Simulation summary

Task: estimate the GGA-PBE result for Ir6Zr5Ge6 (Im-3m, No. 229).
Answer: total magnetic moment per atom 0.0 μ_B/atom

Q: What does r2SCAN meta-GGA give for Ni3Cu4O7 (P1, No. 1)?
A: The total magnetic moment per atom is 0.0 μ_B/atom.

Q: What does r2SCAN meta-GGA give for RuHfSb (P-62m, No. 189)?
A: The total magnetic moment per atom is 0.0 μ_B/atom.

Q: What does rev-vdW-DF2 give for TiMgN2 (R-3m, No. 166)?
A: The total magnetic moment per atom is 0.0 μ_B/atom.

Task: estimate the r2SCAN+U result for CoCs3O4 (I-42m, No. 121).
Answer: total magnetic moment per atom 0.0 μ_B/atom

Q: What does r2SCAN+rVV10 give for Mg2GeO3(TeO3) (R-3)?
A: The total magnetic moment per atom is 0.0 μ_B/atom.

Q: What does r2SCAN+rVV10 give for Fe4Cs7Te8 (R3m, No. 160) (remark: the magnetic order is undecided)?
A: The total magnetic moment per atom is 0.4 μ_B/atom.

Q: What does r2SCAN meta-GGA give for Li4Ga3H16B (Pmm2, No. 25)?
A: The total magnetic moment per atom is 0.0 μ_B/atom.

Task: estimate the r2SCAN+rVV10 result for Th2C2Br (C2/m, No. 12).
Answer: total magnetic moment per atom 0.0 μ_B/atom

Task: estimate the r2SCAN+U result for VCrCsF6 (Imma, No. 74).
Answer: total magnetic moment per atom 0.7 μ_B/atom

Q: What does r2SCAN+rVV10 give for Th2BaTeSe4 (Pmc21, No. 26)?
A: The total magnetic moment per atom is 0.0 μ_B/atom.

Task: estimate the r2SCAN meta-GGA result for NaFeAs (P4/nmm).
Answer: total magnetic moment per atom 0.0 μ_B/atom